Simulation summary

According to r2SCAN+rVV10, GeBi2Se4 (No. 160) has a lattice constant a of 4.072 Å and a lattice constant c of 39.94 Å. According to PBEsol0, the (11-20) surface plane of CdZnO2 (cadmium zinc oxide) (No. 156) (6.7 Å thick layer) has an electron affinity of 4.17 eV. At the r2SCAN meta-GGA level, a neutral Te vacancy (site 1 of 6) in MgZn2Te3 (Cm) (36-atom cell, from the pure elements) shows a formation energy of 3.49 eV. According to rSCAN, neutral N at an interstitial site in tetragonal tungsten disilicide (27-atom simulation cell, Si-rich chemical potentials) (remark: doubtful: it includes the strain energy of another functional's geometry) has a formation energy of 3.07 eV. At the DFT (PBEsol) level, NaKCl2 (sodium potassium chloride) (No. 123) shows a volume of 26.5 Å³ per atom. According to MACE-MPA-0 (machine-learned potential), the (010) surface plane of ZrHf3O8 (zirconium hafnium oxide) (No. 65) (3.5 Å thick layer) has a surface energy of 1.58 J/m². At the DFT (PBEsol) level, the (110) surface plane of intermetallic FeCo2Ni3 (No. 99) (3.5 Å thick layer) shows a mean distance to the nearest neighbour of 2.346 Å, a distance between the film's outermost nuclei of 1.878 Å and a shortest distance between two atoms of 2.283 Å. At the r2SCAN+D3(BJ) level, a neutral S monovacancy (site 1 of 2) in Cd3S2Se (No. 156) (54-atom supercell) shows a theoretical widest gap near the Fermi level of 1.503 eV and a theoretical gap between filled and empty levels of 1.503 eV. At the PET-OMAD-S (machine-learned potential) level, intermetallic AgCu2Sn (No. 11) shows a bulk modulus of 105 GPa. According to DFT (PBEsol), a neutral O vacancy (4-fold site) in Hf2ZrTiO8 (I-42m) (24-atom cell, from the pure elements) has a formation energy of 5.72 eV. According to MACE-MPA-0 (machine-learned potential), the (110) surface plane of chalcopyrite copper gallium diselenide (No. 122) (17.7 Å thick layer) has a surface energy of 0.37 J/m². At the DFT (PBE) level, B6As2PSb3 (P31m) shows an electron effective mass of 0.33 electron masses. According to DFT (PBE), a neutral Ti monovacancy (14-fold site) in Ti6BSi2 (No. 189) (27-atom supercell) has a largest shift of a host atom of 0.103 Å. At the DFT (PBE) level, the (11-20) surface plane of SrCaO2 (strontium calcium oxide) (No. 187) (6.8 Å thick layer) shows an ionization energy of 2.12 eV. At the GFN1-xTB (tight binding) level, a neutral Si monovacancy (site 4 of 7) in Si7C3Ge4 (No. 160) (42-atom supercell) shows a density of states within about 0.4 eV of the Fermi level of 0.180 states/eV per atom. According to PBE+D3(BJ), Hf2ZrS2Se4 (No. 8) has a hole mass (harmonic mean over directions) of 0.325 m_e.